At the DFT-PBE level, Sr2MgWO6 (strontium magnesium tungstate) (space group No. 87) ((001) biaxial strain, ε = -3%) shows a lowest optical phonon at the zone centre (negative if imaginary) of 95.88 cm⁻¹, a mean electronic relative permittivity of 4.367, a long-wavelength refractive index (mean over directions) of 2.090 and a birefringence (extraordinary less ordinary index) of 0.024. At the DFT-PBEsol level, Hg2SSe (space group No. 156) (+2.4% (0001) biaxial strain, out-of-plane dimension fixed) shows a lowest optical phonon at the zone centre (negative if imaginary) of 24.91 cm⁻¹. At the Stillinger-Weber (force field) level, CdHgZnTe3 (space group No. 156) shows a lowest optical phonon at the zone centre (negative if imaginary) of 38.70 cm⁻¹. According to MACE-MPA-0 (machine-learned potential), La2MnCoSi2 (space group P-4m2) has a lowest optical phonon at the zone centre (negative if imaginary) of 74.11 cm⁻¹. At the DFT-PBE level, La2NP (space group No. 166) ((0001) biaxial strain, ε = +0.5%) shows a lowest optical phonon at the zone centre (negative if imaginary) of -117.4 cm⁻¹. At the DFT (r2SCAN) level, B2 LaMg (space group Pm-3m) (+1% biaxial strain in the (110) plane) shows a lowest optical phonon at the zone centre (negative if imaginary) of 190.3 cm⁻¹. At the DFT-PBE level, ScGaAl2N4 (space group No. 6) ((001) biaxial strain, ε = +0.8%) shows a lowest optical phonon at the zone centre (negative if imaginary) of 151.9 cm⁻¹, a mean electronic relative permittivity of 5.576 and a long-wavelength refractive index (mean over directions) of 2.361. At the DFT-PBE level, Cs2AgGaCl6 (space group No. 164) shows a lowest optical phonon at the zone centre (negative if imaginary) of 33.64 cm⁻¹. At the PET-OMat-S (machine-learned potential) level, B4 magnesium sulfide shows a lowest optical phonon at the zone centre (negative if imaginary) of 87.24 cm⁻¹. At the PET-OMat-S (machine-learned potential) level, GaAlAs2 (space group No. 156) (-2.4% (0001) biaxial strain, out-of-plane dimension fixed) shows a lowest optical phonon at the zone centre (negative if imaginary) of 58.08 cm⁻¹. According to PET-OMAD-S (machine-learned potential), cubic titanium hydride has a lowest optical phonon at the zone centre (negative if imaginary) of 1183 cm⁻¹. According to DFT-PBEsol, wurtzite zinc selenide ((0001) biaxial strain, ε = +3%) has a lowest optical phonon at the zone centre (negative if imaginary) of 49.70 cm⁻¹. According to MACE-MPA-0 (machine-learned potential), RuPdGe (space group No. 129) has a lowest optical phonon at the zone centre (negative if imaginary) of 44.13 cm⁻¹. At the DFT-PBE level, a free-standing 2D crystal of SnSe2 (tin diselenide) (under an in-plane biaxial strain of +0.5%) shows a lowest optical phonon at the zone centre (negative if imaginary) of 103.7 cm⁻¹. At the DFT-PBEsol level, AlBNSb (space group No. 160) shows a lowest optical phonon at the zone centre (negative if imaginary) of 77.14 cm⁻¹. At the PET-OMat-S (machine-learned potential) level, MnFe2Pt4Ni5 (space group No. 25) shows a lowest optical phonon at the zone centre (negative if imaginary) of 75.80 cm⁻¹. According to DFT-PBEsol, Li2HCl (space group No. 166) ([1-100] axis strained by +3%, remaining dimensions unchanged) has a lowest optical phonon at the zone centre (negative if imaginary) of 196.8 cm⁻¹ and a mean electronic relative permittivity of 3.472. At the PET-OMAD-S (machine-learned potential) level, GaAl (space group R-3m) (-3% biaxial strain in the (0001) plane) shows a lowest optical phonon at the zone centre (negative if imaginary) of 80.52 cm⁻¹. According to AM05, NbAs (niobium arsenide) (space group No. 109) has a lowest optical phonon at the zone centre (negative if imaginary) of 145.9 cm⁻¹. According to DFT-PBEsol, Hf2As2S (space group No. 164) has a lowest optical phonon at the zone centre (negative if imaginary) of 41.73 cm⁻¹. At the DFT (LDA) level, Pb2NCl (space group No. 166) shows a lowest optical phonon at the zone centre (negative if imaginary) of 55.48 cm⁻¹. At the SevenNet-l3i5 (machine-learned potential) level, MoSi2-type Hf2Cu (space group No. 139) shows a lowest optical phonon at the zone centre (negative if imaginary) of 96.49 cm⁻¹. According to PET-MAD-S 1.6+D3(BJ) (machine-learned potential), Sb2SSeTe (space group No. 160) (-2.25% (0001) biaxial strain, out-of-plane dimension fixed) has a lowest optical phonon at the zone centre (negative if imaginary) of 46.00 cm⁻¹. At the DFT (LDA) level, D019 yttrium trialuminide (space group No. 194) ((0001) biaxial strain, ε = -2.4%) shows a lowest optical phonon at the zone centre (negative if imaginary) of 140.2 cm⁻¹. At the EAM (force field) level, FeCoPd2 (space group No. 65) shows a lowest optical phonon at the zone centre (negative if imaginary) of 55.17 cm⁻¹. According to DFT-PBEsol, SrHfO3 (strontium hafnate) (space group No. 99) has a lowest optical phonon at the zone centre (negative if imaginary) of 29.53 cm⁻¹, a mean electronic relative permittivity of 4.418, a long-wavelength refractive index (mean over directions) of 2.102 and a birefringence (extraordinary less ordinary index) of -0.002. According to DFT-PBEsol, Mg3ZnO4 (space group No. 221) (at p = 10 GPa) has a lowest optical phonon at the zone centre (negative if imaginary) of 190.9 cm⁻¹ and a mean electronic relative permittivity of 3.613. At the SevenNet-0 (machine-learned potential) level, Sr2LaNbO6 (space group No. 123) shows a lowest optical phonon at the zone centre (negative if imaginary) of -279.1 cm⁻¹. According to rVV10, SnHgSeTe (space group R3m) has a lowest optical phonon at the zone centre (negative if imaginary) of 57.39 cm⁻¹. At the PET-OMat-S (machine-learned potential) level, L10 NiFe (space group No. 123) shows a lowest optical phonon at the zone centre (negative if imaginary) of 203.3 cm⁻¹. At the DFT (LDA) level, Mg2AuAg (space group Fm-3m) shows a lowest optical phonon at the zone centre (negative if imaginary) of 81.37 cm⁻¹. According to MACE-MPA-0 (machine-learned potential), Sn5C3 (space group No. 215) has a lowest optical phonon at the zone centre (negative if imaginary) of 89.09 cm⁻¹.